Simulation summary

Rh_Si defect 4.6 Å beneath the Si/Ti-terminated (131) surface of C54 TiSi<sub>2</sub>, axes a < b < c
functional: r²SCAN+rVV10 on rescaled rev-vdW-DF2 geometries
remark: the same calculation in rev-vdW-DF2 missed its lab check on pure metals
substitution energy (Rh taken from solid Rh, Si returned to solid Si): 1.05 eV